Calculated properties

According to PET-OMAD-S (machine-learned potential), orthorhombic SnSi5 (Imm2, orthorhombic) (remark: without LO-TO splitting) has a highest zone-center phonon of 488 cm⁻¹. At the HSE06 hybrid DFT level, orthorhombic BaPtGaSn2 (Fmm2, orthorhombic) shows a volume of 25.2 Å³ per atom. At the r2SCAN meta-GGA level, orthorhombic Cu3Zn2Al (Cmmm, orthorhombic) (in the Au3Zn2Al lattice) (remark: without LO-TO splitting) shows a highest zone-center phonon of 194 cm⁻¹. According to r2SCAN meta-GGA, Cs4TlCl5 (I4) (+2.4% uniaxial strain along [100]) has a volume of 41.5 Å³ per atom. According to PET-OMat-S (machine-learned potential), tetragonal YIrCoSi2 (I-4m2, tetragonal) has a formation energy of -0.96 eV per atom. According to optB86b-vdW, VCu3 (I4/mmm) has a density of states within about 0.4 eV of the Fermi level of 0.681 states/eV per atom. At the DFT (PBEsol) level, monoclinic Cu2CdSnS2Se2 (C2, monoclinic) shows a volume of 22.3 Å³ per atom. At the r2SCAN meta-GGA level, orthorhombic Sc2PdAg (Immm, orthorhombic) shows a lattice constant a of 4.729 Å, a lattice constant b of 4.734 Å, a lattice constant c of 6.735 Å, a density of 6.701 g/cm³, a mean distance to the nearest neighbour of 2.903 Å and a mean distance from Ag to its 8 nearest neighbours of 2.904 Å. According to BEEF-vdW, triclinic MgBeCu2F8 (P-1, triclinic) has a volume of 11.3 Å³ per atom. According to DFT (PBEsol), tetragonal K5RbTe2F2 (I4/mmm, tetragonal) has a volume of 29.2 Å³ per atom. At the r2SCAN meta-GGA level, hexagonal Mo3Ru5 (P-6m2, hexagonal) shows a formation energy of 0.07 eV per atom. According to r2SCAN meta-GGA, orthorhombic Na2PtS2 (Cmc21, orthorhombic) has a formation energy of -1.05 eV per atom. According to DFT (PBEsol), monoclinic NaAlSe2O8 (C2/m, monoclinic) has an elastic Debye temperature of 403.5 K. At the N12 level, rhombohedral ScCuSe2 (R-3m, rhombohedral) (remark: without LO-TO splitting) shows a highest zone-center phonon of 322 cm⁻¹. At the r2SCAN meta-GGA level, trigonal Al2AuCu9 (P-3m1, trigonal) shows a density of states within about 0.4 eV of the Fermi level of 0.289 states/eV per atom, a highest zone-centre vibration of the computed cell of 299.7 cm⁻¹ and an energy of mixing from AuCu3 and AlCu3 in the Pm-3m structure of 17.07 meV/atom. According to r2SCAN meta-GGA, CaIrSn (P4/nmm) (at 6 GPa) has a lowest optical phonon at the zone centre (negative if imaginary) of 94.01 cm⁻¹.